[r2SCAN with HSE06 band edges] tetragonal BaTiO3, ruthenium incorporated on the titanium sublattice (Ru_Ti), atoms exchanged with reservoirs of the pure elements (remark: the perfect host is probably unstable at 0 K; not checked against measurements): defect formation energy at mid-gap = 6.44 eV, most stable charge state with the Fermi level at midgap = 1 e